r2SCAN+U+rVV10 gives NaCuNi2F7 [C2/c] a volume of 11.4 Å³/atom.
r2SCAN+rVV10 gives CsHS₂O₇ [P-1] a volume of 15.1 Å³/atom.
r²SCAN predicts that Sc5CS4 [I4/m] has a volume of 16.8 Å³/atom.
r2SCAN+rVV10 predicts that Ni3Sn-type Mg₃Cd has a volume of 21.1 Å³/atom.
r2SCAN+rVV10 gives BiGaSe₃ [P2₁/m] a volume of 28.2 Å³/atom.
r2SCAN+rVV10 predicts that delafossite AgScO₂ [R-3m] has a volume of 13.6 Å³/atom.
r2SCAN+rVV10 gives HgZn₂Te₂Se [Cmc2₁] a volume of 28.2 Å³/atom.
r²SCAN predicts that MnPt₈ [I4/mmm] has a volume of 15.1 Å³/atom.
r2SCAN+U predicts that LiFeGeO4 [R3] has a volume of 12.8 Å³/atom.
r2SCAN+U gives CsMgI₃ [P6₃/mmc] a volume of 42.0 Å³/atom.
r²SCAN predicts that Ti₄MoC₄N [R-3m] has a volume of 10.0 Å³/atom.
r²SCAN predicts that ZnAl2GeN4 [Pmn21] has a volume of 10.9 Å³/atom.